First-principles data

BiKCs2Br6 (No. 87), gap: HSE06, wavelength: 805, thickness: 500 by an independent-particle absorption spectrum with spin-orbit coupling (PBE, with HSE06's shift) -> Abbe number including spin–orbit coupling 11.6